When CuO₇Se₂V in P2₁/c, monoclinic is calculated with r²SCAN+U+rVV10, the barrier height for layer gliding is 10.94 meV/Å² and the energy barrier for interlayer sliding at the more resistant gap if two exist is 10.94 meV/Å².
We ran DFT-r2SCAN on FeMn₆N₂Sn(100) in P4/mmm, tetragonal (remark: on the Mn2FeSn side of (100), with the saddle 0.17 eV below the gas) and found that its r2SCAN activation energy for H₂ dissociation from the gas phase is 0 eV.